First-principles data

When Ge6 Hf1 Ta2 in C222 (biaxially strained by -2% in the (100) plane) is calculated with PBEsol, the DOS within ~0.2 eV of E<sub>F</sub> is 0.245 states/eV per atom, the strain-induced change in total energy is 17.53 meV/atom and the average in-plane stress (tensile positive) is -8.810 GPa.

When iron palladium in R-3m (spin-unpolarized) is calculated with PBEsol, the DOS within ~0.4 eV of E<sub>F</sub> is 2.039 states/eV per atom.